Computed values

Crystal & Symmetry & System & Functional & Remark & Result & experiment \\
\hline
CeNi$_2$Ge$_2$ & I4/mmm, no. 139 & - & OFR2 & - & density of electronic states g(E) within roughly 0.4 eV on either side of the Fermi level 1.458 states/eV per atom; spin polarization around the Fermi energy 36.42 %; maximum atom-resolved spin moment 0.593 μ_B & - \\
IrBiTe & P213 & (001) surface, 9.8 Å film & r²SCAN & - & IP 4.66 eV & - \\
Mg$_3$Si$_2$ & P4/mbm, no. 127 & - & LAK & - & density of electronic states g(E) within roughly 0.4 eV on either side of the Fermi level 0.249 states/eV per atom & - \\
Sc$_7$AlN$_8$ & Pmmm, no. 47 & O-for-N substitution ($\mathrm{O_{N}}$) (site 1 of 4), 1 out of 16 & r²SCAN & - & a-axis lattice constant 3.152 Å; unit cell dimension b 6.301 Å; lattice parameter c 8.864 Å; doped-site bond distance d$_{avg}$, averaged over the 6 nearest neighbours 2.276 Å; ΔV/V (per-atom volumes) -0.193 % & - \\
(101)-oriented Zr$_2$N$_2$O surface & I4/mmm, no. 139 & film 11.3 angstroms in thickness & HSE06 & - & computed direct gap E$_g$,dir 3.481 eV & - \\
AuAg$_2$In & P4/mmm, no. 123 & neutral Ne interstitial ($\mathrm{Ne_{i}}$), 32-atom supercell, referenced to the pure elements & r2SCAN+D3(BJ) & doubtful: it includes the strain energy of another functional's geometry & formation energy 3.43 eV & - \\
Mo$_6$Cr$_7$ & R$\bar{3}$m, no. 166 & - & HISS & - & density of electronic states g(E) within roughly 0.4 eV on either side of the Fermi level 0.679 states/eV per atom & - \\
(10$\bar{1}$1)-oriented AlB2-type TaB$_2$ surface & - & film 8.3 angstroms in thickness & r2SCAN+SOC & - & electron work function 4.34 eV & TaB2 (P6/mmm): work function 4.06 eV (extrapolated to 0 K from linear high-temperature dependence) \\
CsTaI$_6$ & C2/c, no. 15 & - & r2SCAN+D3(BJ) & - & computed maximum gap around the Fermi energy 1.316 eV; computed gap between the highest occupied and lowest unoccupied levels 1.316 eV & - \\
Hf5Ta2C7 & C2/m & B substituting for C (site 4 of 4), 1 in 21 & HSE06 & - & substitutional energy 1.18 eV & - \\
ZrTa2WC4 & I-4m2 & (100) surface, 8.9 Å film & HSE06 & - & computed electronic band gap 0.00 eV & - \\
(001)-oriented WCo$_8$ surface & I4/mmm, no. 139 & film 7.0 angstroms in thickness & HSE06 & - & computed electronic band gap 0.00 eV & - \\
HfZr4TiN6 & P3m1 & Mo substituting for Zr (site 1 of 4), 1 in 16 & r²SCAN & - & substitutional energy 3.25 eV & - \\
Ti$_6$PdBi & Pm$\bar{3}$, no. 200 & neutral Bi vacancy ($\mathrm{V_{Bi}}$), cell size N$_{atoms}$ = 32 & PBEsol & - & density of electronic states g(E) within roughly 0.4 eV on either side of the Fermi level 1.258 states/eV per atom & - \\
(100)-oriented YFeSi surface & P4/nmm, no. 129 & film 12.0 angstroms in thickness & PBEsol & - & average distance from each atom to its closest neighbor 2.444 Å; slab thickness d between the centres of the outermost atoms 10.00 Å; shortest interatomic distance 2.286 Å & - \\
ZrCo4Ge6 & I-42m & (001) surface, 12.8 Å film & HSE06 & - & electron work function 5.10 eV & - \\
(110)-oriented Ag$_2$CuAl surface & P4mm, no. 99 & film 6.4 angstroms in thickness & r²SCAN & - & electron work function 4.38 eV & - \\
Hf2GeSiO8 & C2 & neutral Hf vacancy (site 2 of 2), 24-atom cell, from the pure elements & LDA & doubtful: it includes the strain energy of another functional's geometry & formation energy 18.65 eV & - \\
Sr2Pd4Ge3Si & P-4m2 & neutral Sr vacancy, 30-atom cell, from the pure elements & PET-OMAD-S (machine-learned potential) & - & formation energy 3.43 eV & - \\
(001)-oriented Ag$_2$SO$_3$ surface & P2$_1$/c, no. 14 & film 9.4 angstroms in thickness & HSE12 & - & EA 2.73 eV & - \\
Nb2PtNi & P4/mmm & - & r²SCAN & - & a-axis lattice constant 3.886 Å; lattice parameter c 4.016 Å & - \\
Ba2PtCuZn6 & R-3m & Cd substituting for Zn, 1 in 18 & PBEsol & - & substitutional energy 0.12 eV & - \\
V$_2$Zn$_3$HgGa$_2$ & Fmmm, no. 69 & - & LDA & - & heat of formation -0.13 eV/atom & - \\
(010)-oriented Au$_2$Ag$_7$Ga$_2$ surface & C2/m, no. 12 & film 12.0 angstroms in thickness & BEEF-vdW & - & electron work function 4.63 eV & - \\